DFT results

SnO₂(100) with a Rh(110) overlayer by r²SCAN+rVV10 => shortest distance across 1.95 Å, interface dipole -2.18 eV
Aem2 Ta3S2(010) on Fm-3m LiBr(100) by r²SCAN+rVV10 => shortest distance across 3.14 Å, interface dipole -0.109 eV
KH(100) with a Pt₃Te₄(0001) overlayer by r²SCAN+rVV10 => shortest distance across 3.49 Å, interface dipole 1.05 eV
Fm-3m SrS(100) on Fd-3m Si(100) by r²SCAN+rVV10 => shortest distance across 2.28 Å, interface dipole -2.15 eV
MgI₂(0001) with an Ir₄Si₅(100) overlayer by r²SCAN+rVV10 => shortest distance across 3.04 Å, interface dipole 0.727 eV
Sc₂Se₃(001) with an Al(110) overlayer by r²SCAN+rVV10 => shortest distance across 2.74 Å, interface dipole -0.488 eV
CaGa₄O₇(110) with an Ag(111) overlayer by r²SCAN+rVV10 => shortest distance across 2.35 Å, interface dipole -0.0811 eV
cubic ZnS(110) with a TaC(100) overlayer by r²SCAN+rVV10 => shortest distance across 2.26 Å, interface dipole -1.08 eV
AgScO₂(011̄2) with an Al(100) overlayer by r²SCAN+rVV10 => shortest distance across 1.78 Å, interface dipole 1.16 eV
P63/mmc Ru(10-10) on R-3m CdCl2(0001) by r²SCAN+rVV10 => shortest distance across 2.50 Å, interface dipole -0.114 eV
Ba₃MgNb₂O₉(112̄0) with a Ru(0001) overlayer by r²SCAN+rVV10 => shortest distance across 2.04 Å, interface dipole 1.66 eV
ZnO(0001)B with a Pd₂Si(0001) overlayer, coincidence cell 2 by r²SCAN+rVV10 => shortest distance across 1.75 Å, interface dipole -0.701 eV
GaP(111)B with a Bi(0001) overlayer by r²SCAN+rVV10 => shortest distance across 2.69 Å, interface dipole -0.314 eV
SrBi₂Ta₂O₉(100) with a PrScO₃(101) overlayer by r²SCAN+rVV10 => shortest distance across 2.10 Å
hexagonal MoTe₂(0001) with an AlB2-type YSi₂(112̄0) overlayer by r²SCAN+rVV10 => shortest distance across 3.25 Å, interface dipole -0.319 eV
Bi₂O₂Se(101) with a PtIn₂(111) overlayer by r²SCAN+rVV10 => shortest distance across 2.21 Å, interface dipole 0.659 eV